We ran DFT (PBEsol) on Sc2InSe4Cl (space group C2/m) and found that its mean Sc-site bond distance (CN = 8) is 2.816 Å.